Calculated properties

We ran r²SCAN+rVV10 on the short-circuited Re(0001)/Pca2_1-ZrO2(001)/Re(0001) heterostructure (8 cation planes thick, hcp Re strained to fit the film, abrupt single-domain model, polarization counted from cubic fluorite, planes counted from the interface that the polarization points away from) (remark: not checked against measurements; the electrode is strained by up to 6.0%) and found that its mean cation Bader charge q_Bader in cation plane 7 is 2.68 e and its mean cation Bader charge q_Bader in cation plane 8 is 2.38 e.

When an additional ruthenium atom in the amorphous AlN matrix (charge state q = 0, lowest-energy site per supercell, averaged over supercells) is calculated with DD-PBE0 on r²SCAN geometries (remark: not checked against measurements; a learned potential made the glass), the E_sol vs. isolated Ru atom is -2.97 eV.

When the N dopant at the O site of amorphous In-Zn-O with cation ratio In:Zn = 1:5 (charge +1, as N bonded to an O, with O bonded to In at 2.08 Å, In at 2.24 Å, and N bonded to Zn at 1.94 Å, Zn at 1.97 Å, Zn at 2.02 Å) is calculated with r2SCAN meta-GGA (remark: a learned potential made the glass; in a larger cell the conduction band may take its electrons), the O-N bond length is 1.537 Å, the highest harmonic LVM wavenumber of the defect in a rigid host is 729 1/cm, the net Bader charge of that oxygen atom is -0.92 e and the net Bader charge of that nitrogen atom is -0.85 e.

We ran ωB97X-D3(BJ) on the gas-phase reaction Si(CH3)3(OCH3) + C6H5OH → Si(CH3)3(OC6H5) + CH3OH (second reactant: a molecular model of a phenolic hydroxyl; surface modeled: an oxidised carbon mask, or a resist) and found that its reaction entropy change ΔS at 298 K and a pressure of 1 bar is -17.4 J/(mol K) and its ZPE contribution to the enthalpy of reaction is -0.9 kJ/mol.